Formula  Space group  System  Method  Calculated band gap [eV]
InGaAlTe4  I-4  -  HISS+SOC  0.00
MgGaAs  C2  -  HSE12  0.62
KNa2P  Pmmn  (1 0 0) facet, 4.9 Å film  evGW0@r²SCAN  1.61
thallium manganese trichloride  Pnma  (0 0 1) facet, 14.4 Å film  PBEsol+DMFT  3.46